First-principles data

We ran WC on Sc4SnGeO4 (Cmmm) (remark: doubtful: it includes the strain energy of another functional's geometry) and found that its energy of mixing ΔE_mix (reference states: Sc2SnO2 and Sc2GeO2, both in space group I4/mmm) is 2.290 meV per atom.